Computed values

ZrO2(-111) (monoclinic, clean surface), band of the symmetric C-H stretch of CH3 bonded to Si (3 modes per cell) at the reacting site after the step SiMe3(NMe2) → SiMe3* + NMe2*, cell area 1.3 nm² by DFT (PBEsol) (remark: such values missed their lab check in r2SCAN+rVV10; the product may have lower forms) => harmonic wavenumber (intensity-weighted mean) 2943 cm-1
amorphous SiO2 with 4.1 OH per nm², band of the bend of OH bonded to Hf and Si (one mode per cell) at the reacting site before the step O-H* + O-HfI3* → (O)2HfI2* + HI (earlier: HfI4 binds at O-H and loses I as HI), 1.5 nm² cell by DFT (PBEsol) (remark: such values missed their lab check in r2SCAN+rVV10; one small patch, and a learned potential made the glass) => harmonic wavenumber 1166 cm-1